When CuZn₃ in P6₃/mmc is calculated with r2SCAN, the D_calc is 8.22 g/cm^3, the signed distance to the hull of all other phases (positive above) is 0 meV per atom, the cohesive energy is 2.17 eV atom⁻¹ and the total DOS at the Fermi energy is 0.20 per eV per atom.
We ran r2SCAN on Ca₆TiO₈ in Fm3̄m and found that its D_calc is 3.31 g/cm^3, its signed distance to the hull of all other phases (positive above) is 15 meV per atom and its cohesive energy is 5.94 eV atom⁻¹.
We ran r2SCAN on Mg₂Ge₂AsP₃ in C2 and found that its D_calc is 3.31 g/cm^3, its signed distance to the hull of all other phases (positive above) is 9 meV per atom and its cohesive energy is 3.41 eV atom⁻¹.
When double perovskite Ca₃TeO₆ is calculated with r2SCAN, the D_calc is 4.40 g/cm^3, the signed distance to the hull of all other phases (positive above) is -72 meV per atom and the cohesive energy is 5.17 eV atom⁻¹.
When V6Cr5Co in Immm is calculated with r2SCAN+rVV10, the D_calc is 7.02 g/cm^3, the signed distance to the hull of all other phases (positive above) is 26 meV per atom, the cohesive energy is 4.47 eV atom⁻¹ and the total DOS at the Fermi energy is 0.61 per eV per atom.
We ran r2SCAN on TaGa in Cmmm and found that its D_calc is 12.73 g/cm^3, its cohesive energy is 5.57 eV atom⁻¹ and its total DOS at the Fermi energy is 0.38 per eV per atom.
We ran r2SCAN on hexagonal close-packed Zn (NSP calculation) and found that its D_calc is 7.57 g/cm^3, its cohesive energy is 1.47 eV atom⁻¹ and its total DOS at the Fermi energy is 0.183 per eV per atom. Experiment gives Zn (P63/mmc) a cohesive energy of 130.4 kJ/mol (enthalpy of atomisation). Experiment gives Zn (hcp, P63/mmc) a density of 7.14 g/cm³ (293 K).
We ran r2SCAN on Sc4GaN3 in P63/mmc and found that its D_calc is 4.47 g/cm^3, its signed distance to the hull of all other phases (positive above) is 23 meV per atom, its cohesive energy is 5.95 eV atom⁻¹ and its total DOS at the Fermi energy is 0.23 per eV per atom.
We ran r2SCAN on TlPbBi in Imm2 and found that its D_calc is 10.62 g/cm^3, its signed distance to the hull of all other phases (positive above) is 62 meV per atom, its cohesive energy is 2.38 eV atom⁻¹ and its total DOS at the Fermi energy is 0.43 per eV per atom.
We ran r2SCAN on Mg2PN3 in Cmc21 and found that its D_calc is 3.12 g/cm^3, its signed distance to the hull of all other phases (positive above) is -244 meV per atom and its cohesive energy is 4.65 eV atom⁻¹.
We ran r2SCAN on LaSnBi in Cmcm and found that its D_calc is 8.17 g/cm^3, its signed distance to the hull of all other phases (positive above) is 38 meV per atom, its cohesive energy is 3.99 eV atom⁻¹ and its total DOS at the Fermi energy is 0.34 per eV per atom.
We ran r2SCAN on Hf₃SiC₂ in P6₃/mmc and found that its D_calc is 11.20 g/cm^3, its signed distance to the hull of all other phases (positive above) is 58 meV per atom, its cohesive energy is 7.45 eV atom⁻¹ and its total DOS at the Fermi energy is 0.27 per eV per atom.